Simulation summary

We ran non-spin-polarized r²SCAN+rVV10//rev-vdW-DF2 in VASP on HF* → F* + H* on Mo(111) (remark: the same calculation in rev-vdW-DF2 missed its lab check; these minima needn't be the lowest) and found that its forward barrier from the local minimum just before the transition state is 0.113 eV and its reverse barrier from the local minimum just after the transition state is 1.584 eV.
When the reaction Nb(CO)2* → Nb(CO)* + CO* on NbSi2(10-12) is calculated with non-spin-polarized r²SCAN+rVV10//rev-vdW-DF2 (remark: the same calculation in rev-vdW-DF2 missed its lab check; these minima needn't be the lowest), the forward barrier from the local minimum just before the transition state is 0.598 eV and the reverse barrier from the local minimum just after the transition state is 0.036 eV.
When the decomposition of surface-bound CH$_3$CH$_2$CH$_2$C to surface-bound CH$_3$CH$_2$CHC and hydrogen adatom on Rh(211) is calculated with non-spin-polarized r²SCAN+rVV10//rev-vdW-DF2 (remark: the same calculation in rev-vdW-DF2 missed its lab check; these minima needn't be the lowest), the forward barrier from the local minimum just before the transition state is 0.525 eV and the reverse barrier from the local minimum just after the transition state is 0.643 eV.
We ran non-spin-polarized r²SCAN+rVV10//rev-vdW-DF2 on CNH$_2$(ads) → NH$_2$(ads) + C(ads) on Ru(0001) (remark: the same calculation in rev-vdW-DF2 missed its lab check; these minima needn't be the lowest) and found that its forward barrier from the local minimum just before the transition state is 1.429 eV and its reverse barrier from the local minimum just after the transition state is 1.537 eV.
We ran non-spin-polarized r²SCAN+rVV10//rev-vdW-DF2 in VASP on the reaction Ti(cyclo[CCHCHCHCH])Cl3* → TiCl3* + cyclo[CCHCHCHCH]* on Al3Ti(110) (remark: the same calculation in rev-vdW-DF2 missed its lab check; these minima needn't be the lowest) and found that its forward barrier from the local minimum just before the transition state is 0.703 eV and its reverse barrier from the local minimum just after the transition state is 0.017 eV.